InGaZnO4 (P2/m), complex formed by an Al substitutional on Zn and a native O interstitial, Ga and Zn ordered in rows, charge 0, spin 1/2, about C1 symmetry, nucleus: In with 6 O at 2.16 to 2.23 Å, 3.44 Å from the atom with the most spin; HSE06 (remark: this charge is never the stable one); quadrupole coupling eQVzz/h of ¹¹⁵In 138 MHz; field-gradient asymmetry η 0.44; net spin on the atom (in its Voronoi cell) 0.000 electrons
bixbyite In2O3 (Ia-3), Ni on In's site, charge -1, spin 1, on the In site with 6 O at a mean 2.18 Å, about S6 symmetry, nucleus: In with 6 O at 2.17 to 2.19 Å, 5.08 Å from the atom with the most spin, mean of 6 alike; r2SCAN on HSE06 geometries; quadrupole coupling eQVzz/h of ¹¹⁵In 142 MHz; net spin on the atom (in its Voronoi cell) 0.000 electrons